Calculated properties

When the reaction Zn-O + HCl → Zn-Cl + H-O of one molecule with one Zn-O bond in glassy ZnSnO3 (final (product) state at a representative Zn–O bond (2.1 Å), attacked Zn environment 6 O, leaving O environment 3 Zn + 1 Sn at 89°, 107° and 148° to the bond) is calculated with r²SCAN+rVV10 (remark: a learned potential made the glass; other bonds change too; the molecule falls apart with no barrier), the separation between the Zn under attack and the departing O is 3.15 Å, the d(Zn–Cl) between the attacked atom and the Cl from the molecule is 2.48 Å, the distance between the Cl of the molecule and the transferred H is 2.40 Å and the O(leaving)–H(transferred) distance is 1.02 Å.

We ran r²SCAN on diffusion of the Ni vacancy along the coincidence interface of NiAl(110) with O-terminated α-quartz SiO2(0001) (domain-matched at 15:8 surface unit cells, 30° twist, SiO2 carrying strains of 2.9% and 0.8%) (remark: this method missed its lab check; an idealized interface) and found that its energy barrier to migration along [001] is 1.63 eV, its energy barrier to migration along [1-10] is 2.15 eV, its lowest activation energy for migration along the boundary minus that in the bulk is -1.16 eV and its migration barrier in the easiest direction minus the bulk's, plus the segregation energy is -2.28 eV.